Simulation summary

r²SCAN+rVV10 on rev-vdW-DF2 geometries run on unmodified TiN (100) surface, ordered monolayer of the alkyne C20H38 (R-C≡CH → RCC* + ½ H2, R = octadecyl) (remark: not checked against measurements; a small difference, which magnifies errors) finished: reaction energy ΔEr per molecule inserted into the monolayer (from 3.20 to 3.74 molecules/nm², negative if downhill) = -1.8 eV, reaction energy ΔEr per molecule inserted into the monolayer (from 3.74 to 4.48 molecules/nm², negative if downhill) = -1.8 eV
rev-vdW-DF2 run on pristine (110) facet of Cu, ordered monolayer of the thiol C10H5F17S (R-SH → RS* + ½ H2, R = 1H,1H,2H,2H-perfluorodecyl) (remark: not checked against measurements; without the metal adatoms that real thiolates bind; a thicker slab binds a little more weakly; a small difference, which magnifies errors) finished: reaction energy ΔEr per molecule inserted into the monolayer (from 2.79 to 3.19 molecules/nm², negative if downhill) = -1.8 eV, reaction energy ΔEr per molecule inserted into the monolayer (from 3.19 to 3.72 molecules/nm², negative if downhill) = -1.9 eV
BEEF-vdW on rev-vdW-DF2 geometries run on pristine (111) facet of Ir, ordered monolayer of the alkyne C12H5F17 (R-C≡CH → RCC* + ½ H2, R = 1H,1H,2H,2H-perfluorodecyl) (remark: not checked against measurements; a thicker slab probably binds a little more strongly; a small difference, which magnifies errors) finished: reaction energy ΔEr per molecule inserted into the monolayer (from 2.24 to 2.62 molecules/nm², negative if downhill) = -3.0 eV, reaction energy ΔEr per molecule inserted into the monolayer (from 2.62 to 3.14 molecules/nm², negative if downhill) = -2.1 eV
optB88-vdW on rev-vdW-DF2 geometries run on unmodified RuO2 (110) surface, ordered monolayer of the carboxylic acid C5H10O2 (R-COOH → RCOO* + H*, R = butyl, H* on a surface anion) (remark: not checked against measurements; r2SCAN+rVV10's magnetism here may be an artefact; a small difference, which magnifies errors; at one density or more, without spin, though the layer may be magnetic) finished: reaction energy ΔEr per molecule inserted into the monolayer (from 2.55 to 3.40 molecules/nm², negative if downhill) = -1.6 eV
r²SCAN+rVV10 on rev-vdW-DF2 geometries run on unmodified AlN (10-10) surface, ordered monolayer of the amine C12H27N (R-NH2 → RNH2*, R = dodecyl) (remark: not checked against measurements; a small difference, which magnifies errors; at one density or more, protons moved, so the layer isn't quite the equation's product) finished: reaction energy ΔEr per molecule inserted into the monolayer (from 2.59 to 3.24 molecules/nm², negative if downhill) = -3.4 eV, reaction energy ΔEr per molecule inserted into the monolayer (from 3.24 to 4.32 molecules/nm², negative if downhill) = -3.2 eV
BEEF-vdW on rev-vdW-DF2 geometries run on bare monoclinic HfO2(001), ordered monolayer of the thiol C6HF5S (R-SH → RS* + H*, R = pentafluorophenyl, H* on a surface anion) (remark: not checked against measurements; the surface may rebuild to a lower form; a small difference, which magnifies errors; at one density or more, includes a rearrangement of the surface; at one density or more, the reference surface relaxed to a lower form) finished: reaction energy ΔEr per molecule inserted into the monolayer (from 1.90 to 2.53 molecules/nm², negative if downhill) = -1.2 eV
BEEF-vdW on rev-vdW-DF2 geometries run on pristine (111) facet of Ag, ordered monolayer of the carboxylic acid C12H25NO2 (R-COOH → RCOO* + ½ H2, R = 11-aminoundecyl) (remark: not checked against measurements; a small difference, which magnifies errors) finished: reaction energy ΔEr per molecule inserted into the monolayer (from 3.97 to 4.63 molecules/nm², negative if downhill) = -1.2 eV, reaction energy ΔEr per molecule inserted into the monolayer (from 4.63 to 5.56 molecules/nm², negative if downhill) = 0.1 eV
BEEF-vdW on rev-vdW-DF2 geometries run on bare Ta(110), ordered monolayer of the phosphonic acid C6H7O3P (R-PO(OH)2 → RPO3* + H2, R = phenyl) (remark: not checked against measurements; a small difference, which magnifies errors) finished: reaction energy ΔEr per molecule inserted into the monolayer (from 3.72 to 4.35 molecules/nm², negative if downhill) = -3.3 eV, reaction energy ΔEr per molecule inserted into the monolayer (from 4.35 to 5.21 molecules/nm², negative if downhill) = 0.1 eV
optB88-vdW on rev-vdW-DF2 geometries run on unmodified RuAl (110) surface, ordered monolayer of the thiol C4H10S (R-SH → RS* + ½ H2, R = butyl) (remark: not checked against measurements; r2SCAN+rVV10's magnetism here may be an artefact; a small difference, which magnifies errors) finished: reaction energy ΔEr per molecule inserted into the monolayer (from 3.19 to 3.99 molecules/nm², negative if downhill) = -2.6 eV, reaction energy ΔEr per molecule inserted into the monolayer (from 3.99 to 5.32 molecules/nm², negative if downhill) = -1.8 eV
optB88-vdW on rev-vdW-DF2 geometries run on bare NiAl(110), ordered monolayer of the amine C10H6F17N (R-NH2 → RNH2*, R = 1H,1H,2H,2H-perfluorodecyl) (remark: not checked against measurements; a small difference, which magnifies errors) finished: reaction energy ΔEr per molecule inserted into the monolayer (from 2.47 to 2.89 molecules/nm², negative if downhill) = -2.2 eV, reaction energy ΔEr per molecule inserted into the monolayer (from 2.89 to 3.46 molecules/nm², negative if downhill) = -1.6 eV
rev-vdW-DF2 run on pristine (111) facet of Pt, ordered monolayer of the phosphonic acid C12H27O3P (R-PO(OH)2 → RPO3* + H2, R = dodecyl) (remark: not checked against measurements; a small difference, which magnifies errors) finished: reaction energy ΔEr per molecule inserted into the monolayer (from 3.75 to 4.28 molecules/nm², negative if downhill) = -1.1 eV, reaction energy ΔEr per molecule inserted into the monolayer (from 4.28 to 5.00 molecules/nm², negative if downhill) = -0.2 eV
r²SCAN+rVV10 on rev-vdW-DF2 geometries run on bare GaN(10-10), ordered monolayer of the thiol C6H5F9S (R-SH → RS* + H*, R = 1H,1H,2H,2H-perfluorohexyl, H* on a surface anion) (remark: not checked against measurements; a small difference, which magnifies errors) finished: reaction energy ΔEr per molecule inserted into the monolayer (from 2.03 to 2.43 molecules/nm², negative if downhill) = -2.8 eV, reaction energy ΔEr per molecule inserted into the monolayer (from 2.43 to 3.04 molecules/nm², negative if downhill) = -3.5 eV
r²SCAN+rVV10 on rev-vdW-DF2 geometries run on adsorbate-free monoclinic WO3(001) surface, ordered monolayer of the phosphonic acid C7H9O3P (R-PO(OH)2 → RPO3H* + H*, R = benzyl, H* on a surface anion) (remark: not checked against measurements; a small difference, which magnifies errors; at one density or more, protons moved, so the layer isn't quite the equation's product) finished: reaction energy ΔEr per molecule inserted into the monolayer (from 1.84 to 3.69 molecules/nm², negative if downhill) = -2.6 eV
r²SCAN+rVV10 on rev-vdW-DF2 geometries run on bare rutile TiO2(110), ordered monolayer of the phosphonic acid C11H26NO3P (R-PO(OH)2 → RPO3H* + H*, R = 11-aminoundecyl, H* on a surface anion) (remark: not checked against measurements; sensitive to the slab's thickness; a small difference, which magnifies errors; at one density or more, protons moved, so the layer isn't quite the equation's product) finished: reaction energy ΔEr per molecule inserted into the monolayer (from 2.61 to 3.49 molecules/nm², negative if downhill) = -3.0 eV
r²SCAN+rVV10 on rev-vdW-DF2 geometries run on pristine (111) facet of Au, ordered monolayer of the phosphonic acid C11H25O3P (R-PO(OH)2 → RPO3H* + ½ H2, R = undecyl) (remark: not checked against measurements; without the herringbone reconstruction; a small difference, which magnifies errors) finished: reaction energy ΔEr per molecule inserted into the monolayer (from 3.43 to 3.92 molecules/nm², negative if downhill) = -1.5 eV, reaction energy ΔEr per molecule inserted into the monolayer (from 3.92 to 4.58 molecules/nm², negative if downhill) = -2.0 eV
rev-vdW-DF2 run on bare CoSi2(111), ending in a Si-Co-Si trilayer, ordered monolayer of the thiol C10H5F17S (R-SH → RS* + ½ H2, R = 1H,1H,2H,2H-perfluorodecyl) (remark: not checked against measurements; a small difference, which magnifies errors) finished: reaction energy ΔEr per molecule inserted into the monolayer (from 2.34 to 2.73 molecules/nm², negative if downhill) = -2.1 eV, reaction energy ΔEr per molecule inserted into the monolayer (from 2.73 to 3.28 molecules/nm², negative if downhill) = -1.6 eV
r²SCAN+rVV10 on rev-vdW-DF2 geometries run on pristine (110) surface of rutile SnO2, ordered monolayer of the thiol C11H24OS (R-SH → RS* + H*, R = 11-hydroxyundecyl, H* on a surface anion) (remark: not checked against measurements; sensitive to the slab's thickness; a small difference, which magnifies errors) finished: reaction energy ΔEr per molecule inserted into the monolayer (from 2.33 to 3.11 molecules/nm², negative if downhill) = -2.9 eV, reaction energy ΔEr per molecule inserted into the monolayer (from 3.11 to 4.66 molecules/nm², negative if downhill) = -0.9 eV
BEEF-vdW on rev-vdW-DF2 geometries run on pristine (110) facet of Nb, ordered monolayer of the carboxylic acid C9H18O2 (R-COOH → RCOO* + ½ H2, R = octyl) (remark: not checked against measurements; a small difference, which magnifies errors; at one density or more, a carboxylate has bent over, and binds through its carbon too) finished: reaction energy ΔEr per molecule inserted into the monolayer (from 3.72 to 4.34 molecules/nm², negative if downhill) = -2.7 eV, reaction energy ΔEr per molecule inserted into the monolayer (from 4.34 to 5.21 molecules/nm², negative if downhill) = -2.2 eV
r²SCAN+rVV10 on rev-vdW-DF2 geometries run on unmodified TiC (100) surface, ordered monolayer of the carboxylic acid C9H18O2 (R-COOH → RCOO* + ½ H2, R = octyl) (remark: not checked against measurements; a small difference, which magnifies errors) finished: reaction energy ΔEr per molecule inserted into the monolayer (from 3.57 to 4.29 molecules/nm², negative if downhill) = -1.7 eV, reaction energy ΔEr per molecule inserted into the monolayer (from 4.29 to 5.36 molecules/nm², negative if downhill) = -1.3 eV
optB88-vdW on rev-vdW-DF2 geometries run on clean β-Ga2O3 (010) surface, ordered monolayer of the sulfonic acid C10H5F17O3S (R-SO3H → RSO3* + H*, R = 1H,1H,2H,2H-perfluorodecyl, H* on a surface anion) (remark: not checked against measurements; the uncoated surface has a lower, rebuilt form; a small difference, which magnifies errors) finished: reaction energy ΔEr per molecule inserted into the monolayer (from 1.46 to 2.91 molecules/nm², negative if downhill) = -3.6 eV
r²SCAN+rVV10 on rev-vdW-DF2 geometries run on bare ZnO(10-10) in the wurtzite structure, ordered monolayer of the carboxylic acid C3H6O2 (R-COOH → RCOO* + H*, R = ethyl, H* on a surface anion) (remark: not checked against measurements; a small difference, which magnifies errors) finished: reaction energy ΔEr per molecule inserted into the monolayer (from 2.98 to 3.98 molecules/nm², negative if downhill) = -1.5 eV, reaction energy ΔEr per molecule inserted into the monolayer (from 3.98 to 4.47 molecules/nm², negative if downhill) = -1.3 eV
BEEF-vdW on rev-vdW-DF2 geometries run on pristine (111) facet of Rh, ordered monolayer of C6H6O (R-OH → RO* + ½ H2, R = phenyl) (remark: not checked against measurements; a small difference, which magnifies errors; at one density or more, a ring has leant over, and binds through its carbons) finished: reaction energy ΔEr per molecule inserted into the monolayer (from 3.22 to 4.02 molecules/nm², negative if downhill) = -1.1 eV, reaction energy ΔEr per molecule inserted into the monolayer (from 4.02 to 4.60 molecules/nm², negative if downhill) = 3.1 eV
optB88-vdW on rev-vdW-DF2 geometries run on clean Ta-terminated θ-TaN(0001), ordered monolayer of the phosphonic acid C8H19O3P (R-PO(OH)2 → RPO3H* + ½ H2, R = octyl) (remark: not checked against measurements; the uncoated surface has a lower, rebuilt form; a small difference, which magnifies errors; at one density or more, a head's P has sunk onto the metal, so it's no plain phosphonate; at one density or more, a packing that reacted further is lower, so the layer may not last; at one density or more, a proton has passed between the heads, so the equation gives their average form) finished: reaction energy ΔEr per molecule inserted into the monolayer (from 3.36 to 3.84 molecules/nm², negative if downhill) = -7.2 eV, reaction energy ΔEr per molecule inserted into the monolayer (from 3.84 to 4.48 molecules/nm², negative if downhill) = -3.0 eV
BEEF-vdW on rev-vdW-DF2 geometries run on bare Ru(0001), ordered monolayer of the amine C6H7N (R-NH2 → RNH2*, R = phenyl) (remark: not checked against measurements; a small difference, which magnifies errors; at one density or more, not every molecule is bonded to the surface) finished: reaction energy ΔEr per molecule inserted into the monolayer (from 3.97 to 4.54 molecules/nm², negative if downhill) = -0.5 eV